Calculated properties

crystal & space group & method & bulk modulus B [GPa] \\
\hline
Ba₅P₂OSe & P4/mmm, No. 123 & HSE06 & 41 \\
CuAl3P2Se2 & P-4m2 & MACE-MPA-0 (machine-learned potential) & 75 \\